At the r²SCAN + spin-orbit coupling level, C9H7ClF3NO4S (P-1) shows an energy separation of the spin-split valence bands of 0.00 meV, a VB spin-splitting coefficient α of 0.00 eV Å, an energy separation of the spin-split conduction bands of 0.00 meV and a linear spin-splitting coefficient of the conduction band of 0.00 eV Å.